Computed values

We ran rev-vdW-DF2 on r²SCAN+rVV10 geometries on one NH3 molecule in FSG (SiOF) with 7 at.% F (modeled as Si36F8O68) (at one cell's lowest site, centred 2.16 Å from the nearest atom of the undisturbed glass, closest contact H to F 2.01 Å) (remark: not checked against measurements; the glass is a bond-switching model) and found that its solution energy (from the free gas, negative if bound) is -0.45 eV. We ran HSE06-D3(BJ)//r²SCAN+rVV10 with a CCSD(T) cluster correction on the reaction SiH2Cl2(g) → SiH2Cl* + Cl* (dissociative adsorption) at the two atoms of one dimer (bare Si and bare Si) on otherwise Br-covered Si(001)-2×1 (2.36 nm² cell) (remark: not checked against measurements) and found that its adsorption energy before reaction (negative if bound) is -0.70 eV and its reaction energy (from the separated reactants to the product) is -2.24 eV.